Simulation summary

1. KCoTiS₃ [P2₁/m, monoclinic]: r2SCAN mean Co spin moment together with the spin it induces in its surroundings 2 μ_B
2. ZnVMoO4 [C2/c]: r2SCAN mean V spin moment together with the spin it induces in its surroundings 1.94 μ_B, mean Mo spin moment together with the spin it induces in its surroundings 2.5 μ_B
3. ScCrF6 [Fm-3m]: r2SCAN+U mean Cr spin moment together with the spin it induces in its surroundings 3 μ_B
4. C₁₃H₉CoN₅O₅ [C2/c, monoclinic]: r2SCAN+rVV10 mean Co spin moment together with the spin it induces in its surroundings 3 μ_B
5. Y₃Sc₃NiTe₂ [P6̄2m, hexagonal]: r2SCAN mean Sc spin moment together with the spin it induces in its surroundings 0.22 μ_B, mean Ni spin moment together with the spin it induces in its surroundings 0.11 μ_B
6. NaSr₂IrO₆ [P2₁/c, monoclinic]: r2SCAN mean Ir spin moment together with the spin it induces in its surroundings 2 μ_B
7. Sr2Sc2Bi2S [I4/mmm]: r2SCAN mean Sc spin moment together with the spin it induces in its surroundings 0.68 μ_B
8. Ruddlesden–Popper Gd₂Ti₂O₅S₂: r2SCAN mean Gd spin moment together with the spin it induces in its surroundings 7 μ_B
9. Fe(SeO₃)F [P2₁/c, monoclinic]: r2SCAN+U mean Fe spin moment together with the spin it induces in its surroundings 5 μ_B
10. Na₆IrO₆ [R3̄, rhombohedral]: r2SCAN mean Ir spin moment together with the spin it induces in its surroundings 3 μ_B
11. C₁₄H₁₂MnN₂O₆ [P2₁/c, monoclinic]: r2SCAN+rVV10 mean Mn spin moment together with the spin it induces in its surroundings 5 μ_B
12. MnAlO₃ [P1̄, triclinic]: r2SCAN mean Mn spin moment together with the spin it induces in its surroundings 3.94 μ_B